The band of the rock of NH2 bonded to Si (4 modes per cell) at the reacting site before the step N-H* + Hf(NMe2)4 → N-Hf(NMe2)3* + HNMe2 on β-Si3N4(10-10) (NH2: 4.5 nm⁻², NH: 4.5 nm⁻²) (cell area 1.3 nm²) was studied in r²SCAN+rVV10 (remark: not checked against measurements), where its infrared intensity (per cell, field normal to the surface) equals 1.0 km/mol. Within DFT-PBEsol, the band of the Si-H stretch of SiH bonded to three Si (2 modes per cell) beside the reacting site before the step SiH2Cl2(g) → SiH2Cl* + Cl* (at two bonded surface atoms (bare Ge and bare Ge)) on otherwise H-covered Si(110) (1.3 nm² cell) (remark: not checked against measurements; rough, from few k-points) is found to have an infrared intensity (per cell, summed over both in-plane directions) of 150 km/mol.